With HSE, we obtain for 1T-HfS$_2$ (monolayer, free-standing), defect: C adatom (remark: the same atoms are lower as another defect; such sites, shapes and spins missed their lab check) a total spin moment, charge state +2 of 0.0 μ_B, a C–S bond length to the nearest neighbor (q = +2) of 1.67 angstrom, a Bader charge of the C atom in charge state +2 of -0.77 e, a total spin moment, charge state +1 of 1 μ_B, a C–S bond length to the nearest neighbor (q = +1) of 1.73 angstrom and a Bader charge of the C atom in charge state +1 of -0.83 e.
With HSE, we obtain for a near-interface Si dangling bond with two O and one Si back-bonds at SiO$_2$ on Si(001) (model 2) (0.9 angstroms inside the SiO$_2$ (amorphous) from interface 1) (remark: one site in one model) an integrated spin density in charge state 0 of 1 μ_B, a shortest bond length of the Si atom, to O, charge state 0 of 1.636 angstrom, an IAO charge of the Si atom, charge state 0 of 1.01 e and a Hirshfeld spin population of the most spin-polarized atom, Si, charge state 0 of 0.51 μ_B.
Calculations on P on Si's site with added H near the interface of HfO2/SiO2 on Si0.75Ge0.25(001) strained to Si (depth 3.1 Å in Si$_{0.75}$Ge$_{0.25}$ from interface 1, upper Si$_{0.75}$Ge$_{0.25}$(001)/SiO$_2$ interface) with HSE (remark: one site in one model; its depth differs with its charge) yield an integrated spin density in charge state +1 of 1 μ_B and a Hirshfeld spin population of the most spin-polarized atom, P, charge state +1 of 0.31 μ_B.
With HSE, we obtain for F substituting for S in free-standing monolayer 2H-MoS$_2$ (remark: such sites, shapes and spins missed their lab check) a total spin moment, charge state +1 of 0.0 μ_B, a F–Mo bond length to the nearest neighbor (q = +1) of 2.19 angstrom, a Bader charge of the F atom in charge state +1 of -0.72 e, a total spin moment, charge state 0 of 1 μ_B, a F–Mo bond length to the nearest neighbor (q = 0) of 2.13 angstrom and a Bader charge of the F atom in charge state 0 of -0.73 e.
Calculations on N on C's site with added H near the interface of SiO2 on 4H-SiC(11-20) (2.4 Å deep in the 4H-SiC, measured from interface 1) with HSE (remark: one site in one model; the passivant doesn't stay bonded at the defect) yield an integrated spin density in charge state 0 of 0.00 μ_B.
With HSE, we obtain for an O vacancy near the interface of amorphous SiO2 on amorphous InGaZnO4 (model 2) (1.8 Å into the amorphous SiO2 from interface 2, at a site bonded to 1 In + 1 Si) (remark: one site in one model) an integrated spin density in charge state 0 of 0.00 μ_B and a shortest Si-In internuclear distance across the vacancy with the defect in charge state 0 of 2.70 angstrom.
With HSE, we obtain for Ir on Mo's site in free-standing monolayer 2H-MoSe2 (remark: such sites, shapes and spins missed their lab check) a total spin moment, charge state +2 of 1 μ_B, an Ir–Se bond length to the nearest neighbor (q = +2) of 2.45 angstrom, a Bader charge of the Ir atom in charge state +2 of -0.04 e, a total spin moment, charge state +1 of 0.0 μ_B, an Ir–Se bond length to the nearest neighbor (q = +1) of 2.43 angstrom and a Bader charge of the Ir atom in charge state +1 of -0.03 e.
With HSE, we obtain for an adatom of K on free-standing monolayer 1T-ZrS2 (remark: such sites, shapes and spins missed their lab check) a total spin moment, charge state +1 of 0.0 μ_B, a K–S bond length to the nearest neighbor (q = +1) of 3.19 angstrom, an out-of-plane height of K above the monolayer's outer atomic plane in the +1 charge state of 2.41 angstrom and a Bader charge of the K atom in charge state +1 of 0.92 e.
Calculations on an O vacancy with added N near the interface of amorphous HfO2 on amorphous In2O3 (1.3 Å into the amorphous In2O3 from interface 1) with HSE (remark: one site in one model) yield an integrated spin density in charge state +2 of 1 μ_B, a shortest bond length of the N atom, to O, charge state +2 of 1.335 angstrom, an IAO charge of the N atom, charge state +2 of -0.31 e and a Hirshfeld spin population of the most spin-polarized atom, N, charge state +2 of 0.61 μ_B.
With HSE, we obtain for an oxygen vacancy near the a-Al$_2$O$_3$/β-Ga$_2$O$_3$($\bar{2}$01) interface (6.0 Å into the β-Ga2O3 from interface 2, at a site bonded to 4 Ga) (remark: one site in one model) an integrated spin density in charge state +1 of 1 μ_B, a minimum Ga–Ga distance across the vacancy (q = +1) of 3.17 angstrom and a Hirshfeld spin population of the most spin-polarized atom, Ga, charge state +1 of 0.17 μ_B.
Calculations on extra O atom at an interstitial site near the amorphous HfO$_2$/amorphous In$_3$GaZn$_2$O$_8$ interface (0.9 Å into the amorphous HfO2 from interface 1, bonded to 2 Hf + 1 O at charge +1, bonded to 1 Hf + 1 In + 1 Zn at charge -2) with HSE (remark: one site in one model) yield an integrated spin density in charge state 0 of 0.00 μ_B, a distance from the O atom to its nearest bonded neighbour, O, charge state 0 of 1.448 angstrom and an IAO charge of the O atom, charge state 0 of -0.45 e.
Calculations on an O dangling bond (backed by two Hf) with added H near the interface of amorphous HfO2 on monolayer WSe2 (1.0 Å into the amorphous HfO2 from interface 2) with HSE06+D3(BJ) (remark: one site in one model) yield an integrated spin density in charge state 0 of 0.00 μ_B.
Calculations on Mo on W's site beside an adatom of H in free-standing monolayer 2H-WS2 with HSE (remark: such sites, shapes and spins missed their lab check) yield a total spin moment, charge state -1 of 0.0 μ_B, a Mo–S bond length to the nearest neighbor (q = -1) of 2.35 angstrom, a Bader charge of the Mo atom in charge state -1 of 1.15 e, a H–S bond length to the nearest neighbor (q = -1) of 1.41 angstrom, an out-of-plane height of H above the monolayer's outer atomic plane in the -1 charge state of 1.09 angstrom and a Bader charge of the H atom in charge state -1 of -0.06 e.
Calculations on V_O + N near the interface of a-Al$_2$O$_3$ on a-InGaZn$_4$O$_7$ (1.0 angstroms inside the InGaZn$_4$O$_7$ (amorphous) from interface 1) with HSE (remark: one site in one model) yield an integrated spin density in charge state -1 of 0.00 μ_B, a shortest bond length of the N atom, to Ga, charge state -1 of 1.899 angstrom and an IAO charge of the N atom, charge state -1 of -1.09 e.
Calculations on substitutional germanium (Ge_Ga) with additional hydrogen near the a-Al$_2$O$_3$/a-InGaZnO$_4$ heterointerface (2.2 angstroms inside the InGaZnO$_4$ (amorphous) from interface 1) with HSE (remark: one site in one model) yield an integrated spin density in charge state +2 of 0.00 μ_B.
Calculations on the oxygen adatom defect on an unsupported 2H-WSe$_2$ monolayer with 2% in-plane biaxial tensile strain with HSE (remark: the same atoms are lower as another defect; such sites, shapes and spins missed their lab check) yield a total spin moment, charge state 0 of 0.0 μ_B, an O–Se bond length to the nearest neighbor (q = 0) of 1.64 angstrom, an out-of-plane height of O above the monolayer's outer atomic plane in the 0 charge state of 1.50 angstrom and a Bader charge of the O atom in charge state 0 of -1.00 e.
With HSE, we obtain for a Si dangling bond (backed by two Si and one O) with P in place of the Si near the interface of HfO2/SiO2 on Si(001) (depth 0.6 Å in the Si, upper (001) face against SiO$_2$, interface 1) (remark: one site in one model) an integrated spin density in charge state 0 of 0.00 μ_B, a shortest bond length of the P atom, to O, charge state 0 of 1.66 angstrom and an IAO charge of the P atom, charge state 0 of 0.34 e.
Calculations on 1T-SnS$_2$ (monolayer, free-standing), defect: Ni adatom with HSE (remark: such sites, shapes and spins missed their lab check) yield a total spin moment, charge state +2 of 2 μ_B, a Ni–S bond length to the nearest neighbor (q = +2) of 2.24 angstrom, an out-of-plane height of Ni above the monolayer's outer atomic plane in the +2 charge state of 1.15 angstrom, a Bader charge of the Ni atom in charge state +2 of 0.92 e, a total spin moment, charge state +1 of 1 μ_B and a Ni–S bond length to the nearest neighbor (q = +1) of 2.21 angstrom.
Calculations on a Si dangling bond (backed by two N and one O) with added OH near the interface of Si4O5N2 on Si(001) (1.9 angstroms inside the Si$_4$O$_5$N$_2$ (amorphous) from interface 1) with HSE (remark: one site in one model) yield an integrated spin density in charge state 0 of 0.00 μ_B.
With HSE, we obtain for 1T-PtSe$_2$ (monolayer, free-standing), defect: Li adatom (remark: such sites, shapes and spins missed their lab check) a total spin moment, charge state +1 of 0.0 μ_B, a Li–Se bond length to the nearest neighbor (q = +1) of 2.59 angstrom, an out-of-plane height of Li above the monolayer's outer atomic plane in the +1 charge state of 1.48 angstrom, a Bader charge of the Li atom in charge state +1 of 0.91 e, a total spin moment, charge state 0 of 1 μ_B and a Li–Se bond length to the nearest neighbor (q = 0) of 2.51 angstrom.
Calculations on an adatom of Ni on free-standing monolayer 1T-PtS2 with HSE (remark: the same atoms are lower as another defect; such sites, shapes and spins missed their lab check) yield a total spin moment, charge state +2 of 2 μ_B, a Ni–S bond length to the nearest neighbor (q = +2) of 2.32 angstrom, an out-of-plane height of Ni above the monolayer's outer atomic plane in the +2 charge state of 1.28 angstrom, a Bader charge of the Ni atom in charge state +2 of 0.96 e, a total spin moment, charge state +1 of 1 μ_B and a Ni–S bond length to the nearest neighbor (q = +1) of 2.35 angstrom.
With HSE, we obtain for V_O near the a-HfO$_2$/a-InGa$_3$Zn$_2$O$_8$ interface (z = 2.6 Å into a-InGa$_3$Zn$_2$O$_8$ (z = 0 at interface 2), bonding neighbors: 1 Ga, 1 In, 1 Zn) (remark: one site in one model) an integrated spin density in charge state +1 of 1 μ_B, a shortest Zn-In internuclear distance across the vacancy with the defect in charge state +1 of 3.59 angstrom and a Hirshfeld spin population of the most spin-polarized atom, In, charge state +1 of 0.22 μ_B.
Calculations on a Si dangling bond (backed by two Si and one Ge) with added F near the interface of SiO2 on Si0.75Ge0.25(110) strained to Si (0.9 Å deep in Si$_{0.75}$Ge$_{0.25}$, measured from interface 2) with HSE (remark: one site in one model) yield an integrated spin density in charge state 0 of 0.00 μ_B, a shortest bond length of the F atom, to Si, charge state 0 of 1.615 angstrom and an IAO charge of the F atom, charge state 0 of -0.54 e.
With HSE, we obtain for a Ga dangling bond (backed by three As) with added F near the interface of Al2O3 on In0.5Ga0.5As(110) (0.8 Å into the In0.5Ga0.5As from interface 2, the lower (110) face of In0.5Ga0.5As against Al2O3) (remark: one site in one model) an integrated spin density in charge state 0 of 0.00 μ_B, a shortest bond length of the F atom, to Ga, charge state 0 of 1.812 angstrom and an IAO charge of the F atom, charge state 0 of -0.56 e.